{"compound": "VCo2Al", "space_group": "Fm-3m", "system": "(110) surface, 6.0 Å film", "method": "DFT (PBEsol)", "surface energy [J m-2]": 2.43}
{"compound": "CaMg₂Sb₂", "space_group": "P3̄m1, trigonal", "system": "(101̄1)-oriented surface, t_film = 10.6 Å", "method": "PBE+D3", "remark": "doubtful: it includes the strain energy of another functional's geometry", "surface energy [J m-2]": 0.90}
{"compound": "Ni₆SiSe₂", "space_group": "I4mm, tetragonal", "system": "(100)-oriented surface, t_film = 3.5 Å", "method": "DFT (PBEsol)", "surface energy [J m-2]": 1.48}
{"compound": "WN", "space_group": "P6₃mc, hexagonal", "system": "(101̄0)-oriented surface, t_film = 10.1 Å", "method": "PET-MAD-S 1.6 (machine-learned potential)", "surface energy [J m-2]": 0.71}
{"compound": "PtPd3Ni2Si3", "space_group": "Amm2", "system": "(010) surface, 15.9 Å film", "method": "DFT (PBEsol)", "surface energy [J m-2]": 2.13}
{"compound": "W", "space_group": "Im-3m", "system": "(110) surface, 20.1 Å film", "measured": "W (Im-3m): mean surface energy = 2.9 J/m²", "method": "SevenNet-0 (machine-learned potential)", "surface energy [J m-2]": 3.34}
{"compound": "Ba₃In₂O₆", "space_group": "I4/mmm, tetragonal", "system": "(101)-oriented surface, t_film = 8.2 Å", "method": "DFT (PBEsol)", "surface energy [J m-2]": 0.70}
{"compound": "W₃GeSi₅", "space_group": "Fmm2, orthorhombic", "system": "(010)-oriented surface, t_film = 6.8 Å", "method": "r2SCAN+SOC", "remark": "doubtful: it includes the strain energy of another functional's geometry", "surface energy [J m-2]": 2.43}
{"compound": "ThOS", "space_group": "P4/nmm", "system": "(100) surface, 5.9 Å film", "method": "PET-MAD-S 1.6 (machine-learned potential)", "surface energy [J m-2]": 1.25}
{"compound": "Ru2Ni", "space_group": "P-3m1", "system": "(11-20) surface, 6.6 Å film", "method": "DFT (PBE)", "remark": "doubtful: it includes the strain energy of another functional's geometry", "surface energy [J m-2]": 2.47}
{"compound": "CoNiAl2", "space_group": "P4/mmm", "system": "(110) surface, 8.0 Å film", "method": "MACE-MPA-0 (machine-learned potential)", "surface energy [J m-2]": 1.79}
{"compound": "W₂Mo", "space_group": "Fmmm, orthorhombic", "system": "(001)-oriented surface, t_film = 20.2 Å", "method": "EAM (force field)", "surface energy [J m-2]": 2.68}
{"compound": "CsGaS₂-mC16", "space_group": "C2/c, monoclinic", "system": "(001)-oriented surface, t_film = 8.3 Å", "method": "PBE+D3(BJ)", "remark": "doubtful: it includes the strain energy of another functional's geometry", "surface energy [J m-2]": 0.48}
{"compound": "NaBiF₄", "space_group": "R3̄m, rhombohedral", "system": "(112̄0)-oriented surface, t_film = 6.0 Å", "method": "DFT-LDA", "surface energy [J m-2]": 0.43}
{"compound": "Be₂Co₄GaGe", "space_group": "R3̄m, rhombohedral", "system": "(112̄0)-oriented surface, t_film = 5.8 Å", "method": "PET-OMat-S (machine-learned potential)", "surface energy [J m-2]": 1.94}
{"compound": "GeSc₂Se₂Te₂", "space_group": "Imm2, orthorhombic", "system": "(010)-oriented surface, t_film = 5.7 Å", "method": "DFT (PBE)", "remark": "doubtful: it includes the strain energy of another functional's geometry", "surface energy [J m-2]": 0.14}